Calculated properties

| Formula | Symmetry | Case | Functional | Remark | Substitutional energy [eV] |
|---|---|---|---|---|---|
| orthorhombic Pd4NiCuSn2 | Pmmm | Ag(Ni) center, 1 out of 4 | MACE-MPA-0 (machine-learned potential) | - | 0.44 |
| vacancy-ordered double perovskite Rb2PtCl6 | Fm-3m | K substituting for Rb, 1 in 8 | HSE | doubtful: it includes the strain energy of another functional's geometry | 0.13 |
| monoclinic BiSb3Se6 | P2_1/m | S(Se) center (site 4 of 6), 1 out of 24 | HSE | doubtful: it includes the strain energy of another functional's geometry | 0.05 |
| rhombohedral Ca5Y3S8 | R-3m | Hf(Ca) center (site 1 of 3), 1 out of 10 | SOGGA11 | doubtful: it includes the strain energy of another functional's geometry | 1.42 |
| monoclinic Sn2Ge7Si7 | Pm | Pb(Sn) center (next to 3 Ge and 1 Si), 1 out of 4 | rMS-RPBEl | doubtful: it includes the strain energy of another functional's geometry | 0.69 |
| triclinic TaV2MoO6 | P1 | N(O) center (site 2 of 2), 1 out of 18 | HSE | doubtful: it includes the strain energy of another functional's geometry | 2.87 |
| ilmenite-type ZnTiO3 | R-3 | Ir substituting for Ti, 1 in 8 | GGA-PBEsol | - | 8.06 |
| rock-salt InAs | Fm-3m | Co(In) center, 1 out of 27 | optPBE-vdW | doubtful: it includes the strain energy of another functional's geometry | 0.61 |
| delafossite PdCoO2 | R-3m | Lu substituting for Pd, 1 in 7 | r2SCAN+SOC | - | -4.08 |
| monoclinic In4Sn | C2/m | Mg(Sn) center, 1 out of 6 | PET-OMat-S (machine-learned potential) | doubtful: it relaxed to a cell whose proportions differ from the given one's by over 8% | 0.19 |
| monoclinic ScInN2 | C2/c | Si(N) center (next to 3 In and 3 Sc), 1 out of 16 | MACE-MPA-0 (machine-learned potential) | - | 4.37 |
| trigonal Zn2SeTe | P3m1 | Sb(Te) center (site 3 of 4), 1 out of 12 | HSE | doubtful: it includes the strain energy of another functional's geometry | 1.75 |
| hexagonal YGaO3 | P6_3cm | S(O) center (site 3 of 4), 1 out of 18 | GGA-PBEsol | - | 3.58 |
| rhombohedral CaMg3C4O12 | R32 | S(O) center (site 2 of 3), 1 out of 24 | PBEsol+D3(BJ) | doubtful: it includes the strain energy of another functional's geometry | 4.14 |
| chalcopyrite CuInS2 | - | Nb(In) center, 1 out of 8 | AM05 | doubtful: it includes the strain energy of another functional's geometry | 0.82 |
| LaNi4Cu | F-43m | Co substituting for Cu, 1 in 4 | r²SCAN | doubtful | 0.32 |
| hexagonal Y3Ge5 | P-62c | Lu(Y) center, 1 out of 12 | N12 | doubtful: it includes the strain energy of another functional's geometry | 0.26 |
| monoclinic WAs2 | C2/m | Nb(W) center, 1 out of 12 | r²SCAN | - | -1.59 |
| tetragonal MgY4Rh5 | P4/mmm | Hf(Y) center (14-fold site), 1 out of 16 | HSE | - | -0.26 |
| tetragonal Y2ZrPd9 | P4/mmm | In(Pd) center (site 4 of 4), 1 out of 18 | r²SCAN | - | 0.47 |
| Sn3ZnO4 | Amm2 | Sb substituting for Zn (site 1 of 2), 1 in 4 | MACE-MPA-0+D3(BJ) (machine-learned potential) | - | -0.31 |
| ScCuHfS4 | Imma | Cl substituting for S (next to 1 Cu, 1 Hf and 2 Sc), 1 in 16 | MS-PBEl | doubtful: it includes the strain energy of another functional's geometry | 0.03 |
| tetragonal YAuO | P4/nmm | Ta(Y) center, 1 out of 8 | LDA | doubtful: it includes the strain energy of another functional's geometry | 2.95 |
| rhombohedral KAg2AlF6 | R-3 | Pb(Al) center, 1 out of 4 | HSE | - | 7.49 |
| tetragonal Fe3B2 | P4/mbm | Mn(Fe) center (4-fold site), 1 out of 24 | GGA-PBEsol | - | 0.06 |
| UCu2As2 | P-3m1 | Sn substituting for As, 1 in 18 | GGA-PBEsol | - | 1.81 |
| BiSbSe2Te | P-1 | I substituting for Se (next to 2 Bi and 1 Sb), 1 in 12 | r2SCAN+rVV10 | - | 0.27 |
| Mg4Pt2Ag | R-3m | Cd substituting for Ag, 1 in 4 | TM | doubtful: it includes the strain energy of another functional's geometry | 0.02 |
| triclinic Si6CSn4Ge | P1 | Sb(Sn) center (site 2 of 4), 1 out of 12 | HSE | doubtful: it includes the strain energy of another functional's geometry | 0.59 |
| rhombohedral Al2B4N5As | R3 | Ge(Al) center (site 2 of 2), 1 out of 8 | SevenNet-l3i5 (machine-learned potential) | - | 3.57 |
| CaRhN | P42/mmc | Mn substituting for Rh, 1 in 8 | GGA-PBEsol | - | -0.04 |
| monoclinic Ti4NbAl5 | Cm | Si(Al) center (next to 6 Al, 2 Nb and 4 Ti), 1 out of 15 | r2SCAN+rVV10 | doubtful: it includes the strain energy of another functional's geometry | 0.03 |